Calculated properties

With rSCAN, we obtain for a sheet of GaS (on the lattice of GaSe) an electron affinity of 4.48 eV. With SevenNet-0 (machine-learned potential), we obtain for GaCu₄Co₃ in P3m1 (remark: without LO-TO splitting) a highest zone-center phonon frequency of 255 cm⁻¹. With PBE, we obtain for VYO₂Se₂ in P-4m2 (at 1.5 GPa) a lattice constant a of 3.630 Å, a lattice constant c of 8.879 Å, a density of 4.681 g/cm³, a mean distance to the nearest neighbour of 2.234 Å, a shortest distance from O to its first shell of neighbours of 2.139 Å and a longest distance from O to its first shell of neighbours of 2.139 Å. With HSE06, we obtain for ordered In₀.₅Sc₀.₅N in P3m1 a theoretical smallest direct gap of 2.511 eV.